Computed values

We ran r2SCAN+SOC on intermetallic Zr<sub>4</sub>PdAu (P4/mmm, No. 123) and found that its theoretical band gap is 0.0 eV.
We ran DFT (LDA) on a nanosheet of GeRhTe<sub>3</sub> (R-3, No. 148) (3-layer slab) and found that its E<sub>vac</sub> − E<sub>CBM</sub> is 4.7 eV.
When Au3Ag2In2 (C2/m) is calculated with DFT (r2SCAN) (remark: doubtful: it includes the strain energy of another functional's geometry), the heat of formation is -0.1 eV/atom.
We ran r2SCAN+D3(BJ)-ATM on a neutral La vacancy defect (Vac<sub>La</sub>) (site 1 of 3) in La<sub>3</sub>InO<sub>3</sub> (lanthanum indium oxide) (C2/m, No. 12) (supercell of 28 atoms) (remark: doubtful) and found that its near-Fermi-level density of states (DOS, window half-width ≈ 0.4 eV) is 0.352 states/eV per atom.